Simulation summary

* tetragonal Ta₃Ge₂ (space group P4/mbm, No. 127): PET-MAD-S 1.6 (machine-learned potential) formation enthalpy -0.3 eV/atom